Computed values

- GaS, freestanding sheet: PBE+D4 calculated min. direct gap 2.675 eV
- BiSbSe3, freestanding sheet, 2L, θ = 180°, Se atop Se: PBE+D3(BJ) (remark: doubtful) IP 5.42 eV